Calculated properties

r2SCAN run on Hf3ZrO8 (P-1), Hf and Zr on each other's sites, charge: 0 finished: energy to exchange two nearby atoms = 0.00 eV
RPA+ on HSE06's orbitals run on SnO2, Ti migration by the vacancy mechanism, rutile, on Sn's site, paired with a vacancy of Sn, charge -4 (remark: r2SCAN's value in the smaller cell, where this and the later corrections are taken, differs from the larger cell's by 0.29 eV; this method missed its lab check) finished: migration barrier (along [0 0 1]) = 3.31 eV
r²SCAN with HSE06 band edges run on TbSF (P4/nmm), interstitial H, in the growth that favours it most finished: formation energy with Fermi level in mid gap = 1.34 eV
HSE06 run on baddeleyite-type HfO2, defect pair of Si on the Hf site and Ca on the Hf site finished: binding energy (positive if they attract) (Ca_Hf(-2) + Si_Hf(0) → Ca_Hf–Si_Hf(-2)) = 0.71 eV
r²SCAN with HSE06 band edges run on LiCuCO3 (#14), Mg on the Li site finished: transition level above valence band (+1/-1) = 2.41 eV, transition level below conduction band (+1/-1) = 1.16 eV
RPA+ on HSE06's orbitals run on zinc blende AlAs, H interstitial migration, q = +1 finished: migration barrier (in all three dimensions) = 0.59 eV
r²SCAN+rVV10 run on Li(O2)4 (#166), (21-31) face, terminated by half a layer of O, with half a layer of O and 2 O beneath finished: mean surface energy = 0.26 J/m², mean tensile surface stress averaged over directions = 0.0 N/m
r2SCAN run on DyAuAl (#62), (100) face, Dy-terminated, with Al beneath finished: tensile surface stress averaged over directions = 0.3 N/m